Within DFT (r2SCAN), monoclinic CaYbH4 (P21/m) is found to have a mass density of 5.29 g cm⁻³, a formation energy with respect to competing phases of 3 meV/atom and a cohesive energy of 2.93 eV/atom.
tetragonal Rb2LiLaH5 (P4/nmm) was studied in DFT (PBE), where its mass density equals 3.27 g cm⁻³, its formation energy with respect to competing phases equals 23 meV/atom, its cohesive energy equals 2.44 eV/atom and its electronic density of states at the Fermi level N(E_F) equals 0.13 per eV per atom.
orthorhombic YCo2Ni3Si3 (Cmcm) was studied in DFT (r2SCAN), where its mass density equals 6.42 g cm⁻³, its formation energy with respect to competing phases equals 43 meV/atom, its cohesive energy equals 5.21 eV/atom and its electronic density of states at the Fermi level N(E_F) equals 0.43 per eV per atom.
Within DFT (r2SCAN), tetragonal ZnBe2N2 (I-4m2) is found to have a mass density of 4.04 g cm⁻³, a formation energy with respect to competing phases of 26 meV/atom and a cohesive energy of 4.53 eV/atom.
tetragonal LiFe5Pd2N2 (I4/mmm) was studied in DFT (r2SCAN), where its mass density equals 7.70 g cm⁻³, its formation energy with respect to competing phases equals -14 meV/atom, its cohesive energy equals 4.51 eV/atom and its electronic density of states at the Fermi level N(E_F) equals 0.42 per eV per atom.
Within DFT (r2SCAN), cubic BaSrTiTcO6 (F-43m) is found to have a mass density of 6.16 g cm⁻³ and a cohesive energy of 6.10 eV/atom.
tetragonal KYbO2 (I-42d) was studied in DFT (r2SCAN), where its mass density equals 5.18 g cm⁻³, its formation energy with respect to competing phases equals 202 meV/atom and its cohesive energy equals 4.71 eV/atom. Experimentally, KYbO2 (α-NaFeO2 type, R-3m) has a density of 6.61 g/cm³ (X-ray density).
Within r2SCAN+U, tetragonal MgVO3 (I41/amd) is found to have a mass density of 2.95 g cm⁻³ and a formation energy with respect to competing phases of -1 meV/atom.